| crystal | case | method | nearest-neighbour distance from the molecule's B to surface Cl [Å] |
|---|---|---|---|
| Si(100)-(2×1) with Cl-Si-Si-Cl surface dimers (one Cl per dimer atom) | B2H6 adsorbed, 1.18 nm² cell | r2SCAN+rVV10 | 3.39 |